Task: estimate the r²SCAN+D3(BJ) result for the indium gallium aluminum selenide InGa5Al2Se8 in P3m1.
Answer: conduction-band effective mass 0.55 mₑ

Q: What does DFT-PBE give for the lanthanum scandium aluminum oxide LaScAl2O6 in P-3m1?
A: The conduction-band effective mass is 0.41 mₑ.

Task: estimate the r²SCAN+SOC result for wurtzite MgTe in P63mc.
Answer: conduction-band effective mass 0.19 mₑ

Task: estimate the DFT-r2SCAN result for InGa2Al3Sb6 in Pm.
Answer: conduction-band effective mass 0.08 mₑ

Task: estimate the DFT-PBEsol result for the strontium sulfide SrS2 in I4/mmm.
Answer: conduction-band effective mass 0.48 mₑ

Task: estimate the vdW-DF-cx result for YSbI6 in R3.
Answer: conduction-band effective mass 2.08 mₑ

Q: What does DFT-PBEsol give for the bismuth tungsten oxide Bi2WO6 in Aea2 (uniaxial [001] strain of -1.6%) (remark: doubtful)?
A: The conduction-band effective mass is 1.32 mₑ.

Q: What does DFT-PBEsol give for tetragonal PbTiO3 in P4mm (at 8 GPa) (remark: doubtful)?
A: The conduction-band effective mass is 0.67 mₑ.

Q: What does DFT-PBE give for MgB2ZrO6 in R-3 (biaxially strained by -1.5% in the (0001) plane) (remark: doubtful)?
A: The conduction-band effective mass is 2.99 mₑ.

Task: estimate the DFT-PBEsol result for the indium gallium aluminum phosphide In2Ga2Al3P7 in I-4m2 (remark: doubtful).
Answer: conduction-band effective mass 0.35 mₑ

Q: What does r²SCAN+rVV10 give for ScPbSbBr2 in P-6m2?
A: The conduction-band effective mass is 0.43 mₑ.

Q: What does MS2 give for YScInN3 in Imm2?
A: The conduction-band effective mass is 0.40 mₑ.

Q: What does DFT-PBE give for a 2D sheet of ordered Ga2Se1.5Te1.5?
A: The conduction-band effective mass is 0.30 mₑ.

Q: What does DFT-PBE give for YNbO4 in Cmmm?
A: The conduction-band effective mass is 0.89 mₑ.

Task: estimate the vdW-DF-cx result for Zn5S4Te in I-4m2.
Answer: conduction-band effective mass 0.15 mₑ

Task: estimate the DFT-PBEsol result for ordered Hf0.5Ti0.5O2 in I-4m2 (+0.75% [110]/[001] shear strain) (remark: doubtful: the cells may differ in a second way, such as a distortion that only some of them made, so their differences needn't come from the stated change).
Answer: conduction-band effective mass 0.96 mₑ